Simulation summary

Calculations on Rh3InGaS2 (R-3m) with rev-vdW-DF2 (remark: doubtful: the cell and its end members may not have kept one structure) yield an E$_{mix}$ (ref. Rh$_{3}$In$_{2}$S$_{2}$ and Rh$_{3}$Ga$_{2}$S$_{2}$, both R$\bar{3}$m) of 4.145 meV per atom.